1. copper (No. 225), In solute atom at the (111) surface, unreconstructed, with the A step (close-packed, with a square microfacet), on the vicinal (557) surface with terraces 12.4 Å wide, one In per 7.6 Å of step: RPBE on rescaled PBEsol geometries (remark: not checked against measurements; sensitive to the k-mesh) terrace-to-step segregation energy (lowest-energy site on each, positive for enrichment at steps) 0.10 eV, step energy change Δβ per unit length (In moved from terrace to step) -13 meV/Å, log10 of the step-to-terrace site occupancy ratio (most stable site of each, dilute Boltzmann estimate at 25 °C) 1.8, log10 of the step-to-terrace site occupancy ratio (most stable site of each, dilute Boltzmann estimate at 200 °C) 1.1, log10 of the step-to-terrace site occupancy ratio (most stable site of each, dilute Boltzmann estimate at 400 °C) 0.8
2. elemental ruthenium (No. 194), Al solute atom at the (0001) surface, unreconstructed, with the B step (close-packed, with a triangular microfacet), on the vicinal (01-19) surface with terraces 10.5 Å wide on average, between A and B steps in turn, one Al per 8.1 Å of step: r2SCAN+rVV10 on rescaled PBEsol geometries (remark: not checked against measurements) terrace-to-step segregation energy (lowest-energy site on each, positive for enrichment at steps) 0.08 eV, step energy change Δβ per unit length (Al moved from terrace to step) -10 meV/Å, log10 of the step-to-terrace site occupancy ratio (most stable site of each, dilute Boltzmann estimate at 25 °C) 1.3, log10 of the step-to-terrace site occupancy ratio (most stable site of each, dilute Boltzmann estimate at 200 °C) 0.8, log10 of the step-to-terrace site occupancy ratio (most stable site of each, dilute Boltzmann estimate at 400 °C) 0.6